First-principles data

DFT-PBEsol gives one boron atom adsorbed on a 1T-phase SnS2 monolayer (remark: not checked against measurements) an adsorption energy from the free atom (negative if bound) of -6.022 eV.
RPBE gives an isolated Fe atom on Ru(0001) precovered with 1 ML of fcc-site H (remark: the same calculation in r2SCAN+rVV10 missed its lab check on metal adatoms) an adsorption energy from the free atom (negative if bound) of -2.655 eV.
r2SCAN+rVV10 gives a single zinc atom on the (111) face of aluminum (remark: this method missed its lab check on metal adatoms) an adsorption energy from the free atom (negative if bound) of -0.955 eV.
r2SCAN+rVV10 gives a single Co adatom on Cu(100) with W in a quarter of its top layer (remark: this method missed its lab check on metal adatoms; the adatom is metastable, as it's lower once it enters or rearranges the surface; the adatom is partly embedded, or the surface buckles under it; the added element's arrangement is assumed) an adsorption energy from the free atom (negative if bound) of -4.631 eV.
HSE06+D3(BJ)//r2SCAN+rVV10 gives a single Ta adatom on monolayer WS2 (remark: the same calculation in r2SCAN+rVV10 missed its lab check on metal adatoms; the adatom is metastable, as it's lower once it enters or rearranges the surface) an adsorption energy from the free atom (negative if bound) of -2.293 eV.
RPBE gives a single cobalt atom on the (110) face of vanadium (remark: the same calculation in r2SCAN+rVV10 missed its lab check on metal adatoms; functionals disagree on its spin; the slab's magnetism may be an artefact) an adsorption energy from the free atom (negative if bound) of -4.274 eV.
rev-vdW-DF2 predicts that one In atom adsorbed on bare β-Mo2N-type tetragonal W2N(001) (remark: the same calculation in r2SCAN+rVV10 missed its lab check on metal adatoms; the surface is metastable, as it has a lower form) has an adsorption energy from the free atom (negative if bound) of -3.186 eV.
RPBE predicts that a single indium atom on the (111) face of rhodium (remark: the same calculation in r2SCAN+rVV10 missed its lab check on metal adatoms) has an adsorption energy from the free atom (negative if bound) of -2.873 eV.